Simulation summary

At the r²SCAN level, Ni3Sn-type La₃Al shows a heat of formation of -0.26 eV atom⁻¹.
According to r2SCAN+U, Al₅CrO₈(OH)₂ (space group P1, no. 1) has a heat of formation of -2.86 eV atom⁻¹.
According to r²SCAN, LuTiO₂ (space group Fm3̄m, no. 225) has a heat of formation of -2.23 eV atom⁻¹.
At the r2SCAN+rVV10 level, Eu₂Sn (space group P6₃/mmc, no. 194) shows a heat of formation of -0.78 eV atom⁻¹.
According to r²SCAN, TlPoF₅ (space group P1, no. 1) has a heat of formation of -2.23 eV atom⁻¹.
At the r2SCAN+U level, PbNiO3 (space group R3c) shows a heat of formation of -1.15 eV atom⁻¹.
At the r²SCAN level, CdVF4 (space group P2/c) shows a heat of formation of -2.73 eV atom⁻¹.
At the r²SCAN level, NaYRuH₆ (space group F4̄3m, no. 216) shows a heat of formation of -0.59 eV atom⁻¹.
According to r²SCAN, SrFe₂O₄ (space group Cmcm, no. 63) has a heat of formation of -2.05 eV atom⁻¹.
At the PBE level, Ta₅Os₂Ir₄Ge₅ (space group I4̄, no. 82) shows a heat of formation of -0.38 eV atom⁻¹.
According to r²SCAN, TiWCo₂Si₂ (space group I4̄2d, no. 122) has a heat of formation of -0.53 eV atom⁻¹.
According to r²SCAN, Hf₂HgS (space group R3̄m, no. 166) has a heat of formation of -0.84 eV atom⁻¹.